{"compound": "ZrSnTe4", "space_group": "P3m1", "method": "revTPSS", "DOS within ~0.2 eV of E_F [states/eV per atom]": 0.399}
{"compound": "Lu2Sc2Sn3", "space_group": "P-6m2", "system": "at 6 GPa", "method": "PBEsol", "remark": "doubtful", "DOS within ~0.2 eV of E_F [states/eV per atom]": 0.582}
{"compound": "ZrNi4Pd", "space_group": "#216", "method": "PBE", "DOS within ~0.2 eV of E_F [states/eV per atom]": 1.049}
{"compound": "ordered Sn0.5Ge0.25Si0.25", "space_group": "#160", "system": "-1.2% uniaxial deformation along [11-20]", "method": "WC", "DOS within ~0.2 eV of E_F [states/eV per atom]": 0.204, "Fermi velocity averaged over the Fermi surface [10⁵ m/s]": 5.228}
{"compound": "TiPdAgGa", "space_group": "#216", "method": "PBEsol", "DOS within ~0.2 eV of E_F [states/eV per atom]": 0.572, "Fermi velocity averaged over the Fermi surface [10⁵ m/s]": 3.090}
{"compound": "AgAl", "space_group": "Cmmm", "method": "RPBE", "DOS within ~0.2 eV of E_F [states/eV per atom]": 0.265, "Fermi velocity averaged over the Fermi surface [10⁵ m/s]": 10.49}
{"compound": "Fe5Co3Ni2", "space_group": "#65", "method": "PW91", "DOS within ~0.2 eV of E_F [states/eV per atom]": 1.102, "spin polarization near E_F [%]": -39.20, "highest spin moment of any atom [Bohr magnetons]": 2.537}
{"compound": "LiPt2", "space_group": "#227", "method": "r²SCAN", "remark": "doubtful", "DOS within ~0.2 eV of E_F [states/eV per atom]": 0.376}